Calculated properties

| crystal | symmetry | method | result |
|---|---|---|---|
| Mn2Fe | I4/mmm, no. 139 | r²SCAN | Mn 3d partial density of states at the Fermi level per eV per Mn atom 0.37; Fe 3d partial density of states at the Fermi level per eV per Fe atom 1.13 |
| CsCl-type SmTl | - | r²SCAN | Sm 5d partial density of states at the Fermi level per eV per Sm atom 0.95; Tl 6s partial density of states at the Fermi level per eV per Tl atom 0.036; Tl 6p partial density of states at the Fermi level per eV per Tl atom 0.21 |
| Ti2NiGa2 | P4/mbm, no. 127 | r²SCAN | Ti 3d partial density of states at the Fermi level per eV per Ti atom 0.82; Ni 3d partial density of states at the Fermi level per eV per Ni atom 0.36; Ga 4s partial density of states at the Fermi level per eV per Ga atom 0.017; Ga 4p partial density of states at the Fermi level per eV per Ga atom 0.12 |
| Sn5GeTe7 | C2/m, no. 12 | r2SCAN+rVV10 | Sn 5s partial density of states at the Fermi level per eV per Sn atom 0.26; Sn 5p partial density of states at the Fermi level per eV per Sn atom 0.13; Ge 4s partial density of states at the Fermi level per eV per Ge atom 0.056; Ge 4p partial density of states at the Fermi level per eV per Ge atom 0.18; Te 5s partial density of states at the Fermi level per eV per Te atom 0.015; Te 5p partial density of states at the Fermi level per eV per Te atom 0.49 |
| Ca4NiPt | C2/c, no. 15 | r²SCAN | Ca 3d partial density of states at the Fermi level per eV per Ca atom 0.34; Ni 3d partial density of states at the Fermi level per eV per Ni atom 0.28; Pt 5d partial density of states at the Fermi level per eV per Pt atom 0.079 |
| AgGa4Bi | C2/m, no. 12 | r²SCAN | Ag 4d partial density of states at the Fermi level per eV per Ag atom 0.060; Ga 4s partial density of states at the Fermi level per eV per Ga atom 0.067; Ga 4p partial density of states at the Fermi level per eV per Ga atom 0.25; Bi 6s partial density of states at the Fermi level per eV per Bi atom 0.028; Bi 6p partial density of states at the Fermi level per eV per Bi atom 0.34 |
| Ta10Nb3 | P-1, no. 2 | r²SCAN | Ta 5d partial density of states at the Fermi level per eV per Ta atom 1.07; Nb 4d partial density of states at the Fermi level per eV per Nb atom 1.05 |
| Pd2HfIn | Fm-3m | r²SCAN | Pd 4d partial density of states at the Fermi level per eV per Pd atom 0.30; Hf 5d partial density of states at the Fermi level per eV per Hf atom 0.96; In 5s partial density of states at the Fermi level per eV per In atom 0.026; In 5p partial density of states at the Fermi level per eV per In atom 0.42 |
| Hf2S3 | R-3 | r²SCAN | Hf 5d partial density of states at the Fermi level per eV per Hf atom 0.67; S 3p partial density of states at the Fermi level per eV per S atom 0.077 |
| YMnNiC2 | I-4m2, no. 119 | r²SCAN | Y 4d partial density of states at the Fermi level per eV per Y atom 0.58; Mn 3d partial density of states at the Fermi level per eV per Mn atom 0.87; Ni 3d partial density of states at the Fermi level per eV per Ni atom 0.24; C 2p partial density of states at the Fermi level per eV per C atom 0.15 |
| In6SnBi | P4/mmm, no. 123 | r²SCAN | In 5s partial density of states at the Fermi level per eV per In atom 0.15; In 5p partial density of states at the Fermi level per eV per In atom 0.24; Sn 5s partial density of states at the Fermi level per eV per Sn atom 0.068; Sn 5p partial density of states at the Fermi level per eV per Sn atom 0.56; Bi 6s partial density of states at the Fermi level per eV per Bi atom 0.038; Bi 6p partial density of states at the Fermi level per eV per Bi atom 0.48 |
| CrCoNi6 | Amm2, no. 38 | r²SCAN | Cr 3d partial density of states at the Fermi level per eV per Cr atom 0.89; Co 3d partial density of states at the Fermi level per eV per Co atom 0.99; Ni 3d partial density of states at the Fermi level per eV per Ni atom 0.93 |